Computed values

| formula | symmetry | case | functional | remark | specific surface energy [J/m2] |
|---|---|---|---|---|---|
| (201) ScPdGa surface | Pnma, no. 62 | - | GGA-PBEsol | - | 1.5 |
| (001) Lu3CoC4 surface | Immm, no. 71 | - | r²SCAN | - | 1.7 |
| (331) half-Heusler LiMgBi surface | F-43m, no. 216 | - | r²SCAN | - | 0.5 |
| (101) TmRuZn surface | Imma, no. 74 | - | r²SCAN | - | 1.5 |
| Sc4V23PdGe24 | C2 | (001) surface | r²SCAN | - | 1.7 |
| CaNiSi2O6 | C2/c | (111) surface | r²SCAN+U | - | 1.2 |
| Mg2In5 | C2/c | (51-1) surface | r²SCAN | - | 0.4 |
| (130) K2GeAs2 surface | Ibam, no. 72 | - | r²SCAN+rVV10 | - | 0.3 |
| barium metavanadate (BaV2O6) | C222, no. 21 | (110)-oriented surface | r²SCAN+rVV10 | perhaps lowered by a distortion | 0.8 |
| (111) La2In3Sn3 surface | Pmmm, no. 47 | - | r²SCAN | - | 0.7 |
| bismuth selenite (Bi2(SeO3)3) | Pnma, no. 62 | (110)-oriented surface | r²SCAN | - | 0.3 |
| (010) LaMoO4 surface | C2/c, no. 15 | - | r²SCAN+U | - | 0.7 |
| (211) A15 Ti3Ir surface | - | - | r²SCAN+rVV10 | - | 2.4 |
| ZrCrSi | Pnma | (210) surface, no spin | r²SCAN | - | 2.2 |
| YScS2 | R-3m | (10-14) surface | r²SCAN+rVV10 | - | 0.8 |
| CaGe2 | P63mc | (20-21) surface | r²SCAN | - | 0.9 |